| Formula | Symmetry | Case | Theory | Remark | E_a of Mo net-transport diffusivity (not tracer) at 300 °C, ∥ c [eV] | log10 D_Mo (cm²/s) at 100 °C, ∥ c, net transport, not tracer | log10 D_Mo (cm²/s) at 300 °C, ∥ c, net transport, not tracer | log10 D_Mo (cm²/s) at 400 °C, ∥ c, net transport, not tracer |
|---|---|---|---|---|---|---|---|---|
| MoSi2 | I4/mmm | 0.2 at.% excess Mo | PBEsol + transition-state theory with r2SCAN vibrations | the same calculation in r2SCAN missed its lab check on diffusion in compounds; a lower path may exist; may not be converged with the cell's size | 2.96 | -43.8 | -29.8 | -25.9 |